Simulation summary

1. CH3CH2CH3* dissociation to CH3CH2CH2* + H* on the (110) face of the γ phase of TiAl, Al-terminated: harmonic transition-state theory on RPBE//rev-vdW-DF2 log10 of the reaction probability per collision from the gas (300 °C) -18.2
2. reaction Cu(P(CH3)3)(acac)* → Cu(P(CH3)3)* + acac* on Al-terminated θ-CuAl2(001), acac: acetylacetonate: harmonic transition-state theory on optB88-vdW//rev-vdW-DF2 (remark: the same calculation in rev-vdW-DF2 missed its lab check on barriers; the barrier may be too low, as DFT didn't follow the whole path) log10 of the reaction probability per collision from the gas (300 °C) 0.0
3. the reaction Rh(cod)(Cp)* → Rh(cod)* + (Cp)* on Rh(111) precovered with 10.2 H per nm², 1.57 nm² cell, cod: 1,5-cyclooctadiene: harmonic transition-state theory on RPBE//rev-vdW-DF2 (remark: any barrier to entering the layer is left out; the saddle is mainly another motion than the bond's breaking; may be too fast, as any rise to the separated fragments isn't counted) log10 of the reaction probability per collision from the gas (300 °C, if the layer doesn't block it) -15.9
4. reaction Mo(PhEt)2* → Mo(PhEt)* + PhEt* on Mo(110) precovered with 4.6 H per nm², 1.75 nm² cell, PhEt: ethylbenzene: harmonic transition-state theory on rev-vdW-DF2 (remark: this method missed its lab check on clean surfaces' barriers; the path may rise further; any barrier to entering the layer is left out; only an estimate, as no saddle converged; may be too fast, as any rise to the separated fragments isn't counted) log10 of the reaction probability per collision from the gas (300 °C, if the layer doesn't block it) 0.0
5. the reaction SiH2Cl2* → SiH2Cl* + Cl* on Co/Si-terminated CoSi(100) precovered with 8.5 Cl per nm², 1.17 nm² cell: harmonic transition-state theory on r2SCAN+rVV10//rev-vdW-DF2 (remark: the same calculation in rev-vdW-DF2 missed its lab check on clean surfaces' barriers; the layer rearranges into a higher form than its reference, and a lower one may exist; the slab's lower magnetic state isn't used) log10 of the reaction probability per collision from the gas (300 °C, if the layer doesn't block it) -24.9
6. dissociation AlH2(Me-amd)* → AlH2* + Me-amd* on the Al/Ir-terminated IrAl(110) surface, Me-amd: N,N'-dimethylacetamidinate: harmonic transition-state theory on r2SCAN+rVV10//rev-vdW-DF2 (remark: the same calculation in rev-vdW-DF2 missed its lab check on barriers; the barrier may be far too high, as the path may not begin at the reactant's lowest pose; DFT didn't follow the whole path) log10 of the reaction probability per collision from the gas (300 °C) 0.0
7. reaction Ni(acac)2* → Ni(CH3C(O)CHC(CH2)O)(acac)* + H* on Ni/Si-terminated NiSi(111) precovered with 2.6 Si per nm², 1.54 nm² cell, acac: acetylacetonate: harmonic transition-state theory on RPBE//rev-vdW-DF2 (remark: may be too fast, as any rise to the separated fragments isn't counted) log10 of the reaction probability per collision from the gas (300 °C) -23.8
8. reaction Ir(EtCp)(cod)* → Ir(EtCp)* + cod* on Ir(111) precovered with 5.0 O per nm², 1.61 nm² cell, cod: 1,5-cyclooctadiene: harmonic transition-state theory on RPBE//rev-vdW-DF2 (remark: the barrier may be too high, as the path starts above the reactants' lowest state; any barrier to entering the layer is left out; DFT didn't follow the whole path; may be too fast, as any rise to the separated fragments isn't counted) log10 of the reaction probability per collision from the gas (300 °C, if the layer doesn't block it) -28.3
9. the reaction SiH4* → SiH3* + H* on Si-terminated C54-TiSi2(111) precovered with 10.3 Cl per nm², 1.36 nm² cell: harmonic transition-state theory on r2SCAN+rVV10//rev-vdW-DF2 (remark: the same calculation in rev-vdW-DF2 missed its lab check on clean surfaces' barriers; the layer has a lower arrangement that the search missed; the surface itself rearranges; counts from the reactant's rearranged layer; the top may be too high, as its layer is in a higher form than the reactant's; may include a further rebuilding of the surface) log10 of the reaction probability per collision from the gas (300 °C, if the layer doesn't block it) -9.7
10. bond cleavage in N2H4* to yield NH2NH* and H* on Ru(0001) with an acetylacetonate adlayer of 2.5 ligands nm⁻², 1.59 nm² cell, acac: acetylacetonate: harmonic transition-state theory on RPBE//rev-vdW-DF2 (remark: the barrier may be too high, as the path starts above the reactants' lowest state; any barrier to entering the layer is left out) log10 of the reaction probability per collision from the gas (300 °C, if the layer doesn't block it) -3.5
11. Al(acac)I2* → AlI2* + acac* on the Al/Co-terminated CoAl(110) surface, acac: acetylacetonate: harmonic transition-state theory on RPBE//rev-vdW-DF2 (remark: the program warned about an electronic state; the barrier may be far too high, as the path may not begin at the reactant's lowest pose) log10 of the reaction probability per collision from the gas (300 °C) -12.7
12. the reaction Mo(CO)6* → Mo(CO)5* + CO* on Si-terminated hexagonal MoSi2(10-11): harmonic transition-state theory on RPBE//rev-vdW-DF2 log10 of the reaction probability per collision from the gas (300 °C) -19.1
13. Al(C2H5)3(ads) → Al(C2H5)2(ads) + C2H5(ads) on RuAl(100) (Al termination, Al precoverage 14.9 nm⁻²), supercell area of 1.07 nm²: harmonic transition-state theory on rev-vdW-DF2 (remark: this method missed its lab check on clean surfaces' barriers; the layer is metastable; no saddle, as the path falls straight to the products; may be too fast, as any rise to the separated fragments isn't counted) log10 of the reaction probability per collision from the gas (300 °C) 0.0
14. reaction Ni(tmeda)Cl2* → Ni(CH3N(CH3)CH2CHN(CH3)CH3)Cl2* + H* on Al/Ni-terminated NiAl(110) precovered with 12.2 Al per nm², 1.64 nm² cell, tmeda: tetramethylethylenediamine: harmonic transition-state theory on RPBE//rev-vdW-DF2 (remark: the surface itself rearranges; only an estimate, as no saddle converged; may be too fast, as any rise to the separated fragments isn't counted; may be bound too weakly, as this method favours another spin) log10 of the reaction probability per collision from the gas (300 °C) -5.5
15. SiCl3I(ads) → SiCl3(ads) + I(ads) on Si-terminated TaSi2(10-12): harmonic transition-state theory on RPBE//rev-vdW-DF2 log10 of the reaction probability per collision from the gas (300 °C) -10.5
16. reaction HCl* → Cl* + H* on Si-terminated CoSi2(111) precovered with 8.1 Cl per nm², supercell area of 1.12 nm²: harmonic transition-state theory on rev-vdW-DF2 (remark: this method missed its lab check on clean surfaces' barriers; the barrier may be too high, as the path starts above the reactants' lowest state; the surface itself rearranges) log10 of the reaction probability per collision from the gas (300 °C, if the layer doesn't block it) -16.7
17. the reaction AlH3(N(CH3)3)* → AlH2(N(CH3)3)* + H* on Al/Sc-terminated Al3Sc(111) precovered with 6.9 Cl per nm², 1.16 nm² cell: harmonic transition-state theory on optB88-vdW//rev-vdW-DF2 (remark: the same calculation in rev-vdW-DF2 missed its lab check on clean surfaces' barriers; may be too fast, as any rise to the separated fragments isn't counted) log10 of the reaction probability per collision from the gas (300 °C, if the layer doesn't block it) 0.0